Crystal, Space group, Method, Result, observed
Fe1 Ge1 Sc1 Se5, #2, r2SCAN+rVV10, mass per unit volume 5.04 g/cc; signed distance to the hull of all other phases (positive above) 72 meV/atom; cohesive energy Ec 4.11 eV per atom; density of states at the Fermi energy 0.12 per eV per atom, -
ordered Hg0.25Cd0.75Te, #31, r2SCAN+rVV10, mass per unit volume 6.27 g/cc; signed distance to the hull of all other phases (positive above) 7 meV/atom; cohesive energy Ec 2.25 eV per atom, -
intermetallic CuAlSn2, #12, DFT (r2SCAN), mass per unit volume 5.57 g/cc; signed distance to the hull of all other phases (positive above) 79 meV/atom; cohesive energy Ec 3.54 eV per atom; density of states at the Fermi energy 0.17 per eV per atom, -
S3 Si1, #2, r2SCAN+rVV10, mass per unit volume 2.04 g/cc; signed distance to the hull of all other phases (positive above) 12 meV/atom; cohesive energy Ec 4.06 eV per atom, -
barium nickel hafnium oxide BaNi2HfO6, #12, r2SCAN+U, mass per unit volume 6.69 g/cc; signed distance to the hull of all other phases (positive above) 99 meV/atom, -
yttrium nickel tin selenide Y2NiSnSe6, #11, r2SCAN+rVV10, mass per unit volume 6.09 g/cc; signed distance to the hull of all other phases (positive above) 84 meV/atom; cohesive energy Ec 4.55 eV per atom, -
tungsten nitride W3N5, #63, DFT (r2SCAN), mass per unit volume 10.69 g/cc; signed distance to the hull of all other phases (positive above) 163 meV/atom; cohesive energy Ec 6.34 eV per atom; density of states at the Fermi energy 0.18 per eV per atom, "W0.6N (alloy, δ_H^IV, P63): density 10.63 g/cm³ (film, X-ray density from approximate composition)"
Hf5B2, Cmmm, DFT (r2SCAN), mass per unit volume 12.69 g/cc; signed distance to the hull of all other phases (positive above) 75 meV/atom; cohesive energy Ec 6.70 eV per atom; density of states at the Fermi energy 0.75 per eV per atom, -
calcium magnesium iron telluride CaMgFeTe3, #26, DFT (r2SCAN), mass per unit volume 4.43 g/cc; signed distance to the hull of all other phases (positive above) 123 meV/atom; cohesive energy Ec 3.46 eV per atom, -
strontium magnesium indium oxide SrMgIn2O5, #62, DFT (r2SCAN), mass per unit volume 6.27 g/cc; signed distance to the hull of all other phases (positive above) 166 meV/atom; cohesive energy Ec 4.74 eV per atom, -
ordered Sr0.5Ca0.5AuAs, #189, r2SCAN+rVV10, mass per unit volume 8.52 g/cc; signed distance to the hull of all other phases (positive above) 111 meV/atom; cohesive energy Ec 3.89 eV per atom; density of states at the Fermi energy 0.02 per eV per atom, -
ruthenium vanadium oxide Ru2VO7, #14, r2SCAN+rVV10, mass per unit volume 5.89 g/cc; signed distance to the hull of all other phases (positive above) 10 meV/atom; cohesive energy Ec 5.44 eV per atom; density of states at the Fermi energy 0.15 per eV per atom, -
strontium zinc sulfide SrZnS2, #15, DFT (r2SCAN), mass per unit volume 3.80 g/cc; signed distance to the hull of all other phases (positive above) 82 meV/atom; cohesive energy Ec 3.93 eV per atom, -
barium gold gallium selenide BaAuGaSe3, #12, DFT (r2SCAN), mass per unit volume 6.24 g/cc; signed distance to the hull of all other phases (positive above) 43 meV/atom; cohesive energy Ec 3.78 eV per atom, -
nickel niobium oxide Ni2NbO5, #9, r2SCAN+U, mass per unit volume 5.85 g/cc; signed distance to the hull of all other phases (positive above) 77 meV/atom, -
Au1 Cs8 Ga3 In5 Tl3, #173, r2SCAN+rVV10, mass per unit volume 5.42 g/cc; signed distance to the hull of all other phases (positive above) 26 meV/atom; cohesive energy Ec 2.24 eV per atom, -